crystal	symmetry	case	functional	average volume per atom [Å^3/atom]
Sc0.367In0.633N	No. 186	random substitutional alloy	r2SCAN	15.1